crystal; symmetry; case; theory; Li insertion capacity [mAh/g]
Ni2V4O9; Cc; -; r2SCAN+U; 57
triclinic VMgO₃; #2; element: Li; DFT-r2SCAN; 106